DFT results

DFT (PBEsol) predicts that Te substituting for Cl (site 2 of 3) in Na4AgCl5 in C2/m (1 in 15) has a substitution energy of 4.0 eV.
r2SCAN meta-GGA predicts that an IrCo5(10-10) slab in P-62m (11.3 Å thin film) has an E_vac − EF of 4.5 eV.